Simulation summary

## ordered Cd0.8Zn0.2O (R-3m)
PBEsol results
formation energy per atom: -1.1 eV/atom